DFT results

bixbyite In2O3 in Ia-3, Ir on In's site, charge +1, spin 1/2, on the In site with 6 O at a mean 2.18 Å, about Ci symmetry, nucleus: Ir with 6 O at 2.00 to 2.06 Å, part of the defect and with the most spin
functional: HSE06
remark: transition-metal guests' couplings missed their lab check; much of the isotropic part may be the PAW potential's error; the PAW potential made test molecules' isotropic parts too large; the orbital term is left out, and may be large; the isotropic part lacks core polarization; in a test radical the isotropic part was over 25% off the all-electron value
Fermi contact hyperfine coupling of ¹⁹³Ir: -72.8 MHz